Y<sub>2</sub>TaNbO<sub>8</sub> in C2, No. 5, Br<sub>O</sub> (site 1 of 4), site fraction 1/16
functional: r²SCAN
total magnetization of the cell: 1 Bohr magnetons

Pb<sub>5</sub>HfTi<sub>4</sub>O<sub>15</sub> in Cm, No. 8, neutral V<sub>Pb</sub> (site 4 of 5), 25-atom supercell
functional: r²SCAN
remark: doubtful: the moment doesn't fit the electron count, so bands are partly filled on this k-mesh
total magnetization of the cell: 0.566 Bohr magnetons
maximum atom-resolved spin moment: 0.111 Bohr magnetons

α-trisilicon tetranitride, Ge<sub>N</sub> (site 2 of 4), site fraction 1/16
functional: PBE
remark: doubtful
total magnetization of the cell: 0.500 Bohr magnetons
maximum atom-resolved spin moment: 0.085 Bohr magnetons

tetragonal strontium titanium trioxide, N<sub>O</sub> (6-fold site), 16.7% N doping
functional: mBJ
total magnetization of the cell: 1 Bohr magnetons
maximum atom-resolved spin moment: 0.707 Bohr magnetons

ordered Mg<sub>0.5</sub>Zn<sub>0.5</sub>O in Cm, No. 8, neutral V<sub>Mg</sub> (site 2 of 3), 36-atom supercell
functional: vdW-DF-C09
total magnetization of the cell: 2 Bohr magnetons
maximum atom-resolved spin moment: 0.339 Bohr magnetons

ScGaAl2N4 in P3m1, neutral N vacancy (next to 3 Ga and 1 Sc), 32-atom cell
functional: LDA
remark: doubtful
total magnetization of the cell: 0.100 Bohr magnetons
maximum atom-resolved spin moment: 0.024 Bohr magnetons

Cu<sub>2</sub>InAlO<sub>4</sub> in C2/m, No. 12, neutral H<sub>i</sub>, 32-atom supercell, -0.5% in-plane biaxial strain, (001)-oriented in the ordered crystal's frame
functional: r²SCAN
total magnetization of the cell: 1 Bohr magnetons
maximum atom-resolved spin moment: 0.218 Bohr magnetons

wulfenite (lead molybdenum oxide), Nb<sub>Mo</sub>, site fraction 1/4
functional: r²SCAN
remark: doubtful: the moment doesn't fit the electron count, so bands are partly filled on this k-mesh
total magnetization of the cell: 0.695 Bohr magnetons
maximum atom-resolved spin moment: 0.067 Bohr magnetons

Ge5Si7 in R3, neutral Si vacancy (next to 1 Ge and 3 Si), 24-atom cell
functional: PBEsol
remark: doubtful: the moment doesn't fit the electron count, so bands are partly filled on this k-mesh
total magnetization of the cell: 0.665 Bohr magnetons
maximum atom-resolved spin moment: 0.069 Bohr magnetons

BiPO5 in Cc, Ge substituting for Bi, 1 in 6
functional: r²SCAN
total magnetization of the cell: 1 Bohr magnetons
maximum atom-resolved spin moment: 0.124 Bohr magnetons

WMoS<sub>2</sub>Se<sub>2</sub> in P3m1, No. 156, neutral V<sub>S</sub> (site 2 of 4), 36-atom supercell
functional: PBE
total magnetization of the cell: 0.000 Bohr magnetons
maximum atom-resolved spin moment: 0.000 Bohr magnetons

manganous bromide, Li<sub>Mn</sub> in a sheet, 14.3% Li doping
functional: PBE
total magnetization of the cell: 29 Bohr magnetons
maximum atom-resolved spin moment: 4.291 Bohr magnetons